Formula; Symmetry; System; Functional; Calculated band gap [eV]
(101)-oriented ScMo2Al4 surface; #139; 16.5 Å film; hybrid DFT (HSE06); 0.00
PtCu2Al; #119; -; HISS; 0.00
(100)-oriented Sr2SnSb2 surface; #127; 8.2 Å film; HSEsol+SOC; 0.00
InSiTe3; C2/m; sheet, 1 layer; HISS; 1.67
Ni3Cu2Al3; P-1; -; hybrid DFT (HSE06); 0.00
(11-20)-oriented LaZnSi surface; #194; 8.3 Å film; hybrid DFT (HSE06); 0.00
(11-20)-oriented SrCa2Mg2Ga2 surface; #166; 9.7 Å film; BEEF-vdW; 0.00
MgZnSiO4; #74; -; DFT-PBEsol; 2.74
(11-20)-oriented HfAuAl surface; #194; 4.4 Å film; DFT (LDA); 0.00
Sc6Ru5Co; #71; -; hybrid DFT (HSE06); 0.00
(11-20)-oriented RaWF6 surface; #166; 3.8 Å film; DFT-PBEsol; 0.00
TiSi3C4; Cm; -; DFT-PBEsol; 1.60
Pt2Se3Te; #6; -; r2SCAN-L; 0.00
(11-20)-oriented HgSbAs surface; #156; 4.0 Å film; hybrid DFT (HSE06); 0.53
(11-20)-oriented CsSrBr3 surface; #161; 16.7 Å film; DFT-PBEsol; 4.13
RuCo2Al; -; (110) film, about 8 Å thick, with Ga for the outermost Al; HSEsol; 0.00
Ni3PdPt4Sn4; Cm; -; DFT (LDA); 0.00
Y2S2Te; Immm; -; HSE12; 2.91
ZnSiO3; Pnc2; (010) surface, 10.8 Å film; hybrid DFT (HSE06); 4.63
BaSrSn4O6; Amm2; -; HSEsol; 1.14
(010)-oriented HfWTi2O8 surface; #65; 10.0 Å film; HISS; 0.00
CaY8; I4/mmm; -; r2SCAN+SOC; 0.00
(110)-oriented SrCoTeO5 surface; #15; 10.4 Å film; hybrid DFT (HSE06); 3.11
ZnGaAlO4; Imma; -; GW (G₀W₀@HSE06); 6.01